First-principles data

r2SCAN meta-GGA run on Sr3(O3)(O2)2 in No. 5 finished: energy of formation = -1.82 eV/atom
r2SCAN+U+rVV10 run on GaSb3O6 in No. 14, spin polarisation off finished: energy of formation = -1.65 eV/atom
r2SCAN+rVV10 run on CsAgMoS4 in I-4, (100) surface finished: ionization energy = 5.83 eV
r2SCAN+rVV10 run on CdMoTe2 in No. 6 finished: net moment = 0.00 μB/atom
r2SCAN meta-GGA run on FeSi3 in No. 64 (remark: the magnetic order is undecided) finished: largest atomic moment = 1.21 μB, magnetisation = 0.00 T, size of the spin polarisation at Fermi level = 0.00 %, lead of parallel spins over the best other order = -3 meV per magnetic atom
r2SCAN meta-GGA run on LuFe4As2 in No. 136 finished: net moment = 1.50 μB/atom
r2SCAN meta-GGA run on MgVO2 in No. 227 finished: density = 4.65 g/cm³, energy above competing phases = 25 meV/atom, cohesive energy = 5.61 eV/atom
r2SCAN meta-GGA run on Nb6Si in No. 166 finished: net moment = 0.00 μB/atom
r2SCAN meta-GGA run on phosphorus oxynitride in No. 62 finished: volume = 8.8 Å³/atom
r2SCAN meta-GGA run on CoNi6Ga in No. 166 finished: bulk modulus = 211 GPa
r2SCAN meta-GGA run on MgPdC in No. 143 finished: density = 6.32 g/cm³, energy above competing phases = 187 meV/atom, cohesive energy = 4.77 eV/atom, states at Fermi level = 0.27 per eV per atom
HSE06 hybrid DFT run on Li2BON in No. 59 finished: calculated least direct gap = 4.91 eV
r2SCAN+rVV10 run on CoMn2S3 in Immm finished: density = 4.53 g/cm³, energy above competing phases = 75 meV/atom, cohesive energy = 4.35 eV/atom
r2SCAN+rVV10 run on CsYSn4S10 in No. 2 finished: energy of formation = -0.92 eV/atom
r2SCAN+rVV10 run on V3Te2Se in No. 63 finished: net moment = 0.00 μB/atom
r2SCAN+rVV10 run on Sc2MnCo3(10-10) in No. 194 finished: work function = 3.43 eV
r2SCAN meta-GGA run on V3Mn in No. 166 finished: bulk modulus = 102 GPa
r2SCAN+U+rVV10 run on V2MoO7 in Cm finished: energy of formation = -2.14 eV/atom
DFT (PBEsol) run on LuScTcAu in No. 129 finished: density = 11.58 g/cm³, energy above competing phases = 82 meV/atom, states at Fermi level = 0.62 per eV per atom
r2SCAN+rVV10 run on BiSc3Te6 in Pmc21 finished: calculated band gap = 0.74 eV
r2SCAN+rVV10 run on BePtSe3 in No. 12 finished: net moment = 0.00 μB/atom
r2SCAN meta-GGA run on Pb2ScOsO6 in Ima2 finished: shear modulus = 59 GPa, Young's modulus = 148 GPa
r2SCAN meta-GGA run on RbK3Na2Al2H12 in No. 224 finished: volume = 13.3 Å³/atom
r2SCAN meta-GGA run on Al3Sn2F17 in P-1 finished: mass that the first step gives off as F2 = 5.9 %